DFT results

| formula | space group | case | functional | computed widest gap near the Fermi level [eV] | computed gap between filled and empty levels [eV] |
|---|---|---|---|---|---|
| Mo4S2SeTe5 | Pm | neutral Te vacancy (site 5 of 5), 24-atom cell | HSE03 | 0.205 | 0.205 |